Computed values

## CrCsS2 (#71), ferromagnetic
DFT-PBEsol results
electronic DOS in a window of about ±0.4 eV centered on the Fermi energy: 0.738 states/eV per atom
spin polarization ratio near the Fermi energy: 23.04 %
largest local magnetic moment (spin contribution): 0.335 μ_B

## Al3Cu5Ir4 (#156)
MACE-MPA-0 (machine-learned potential) results
volume: 13.5 Å³ per atom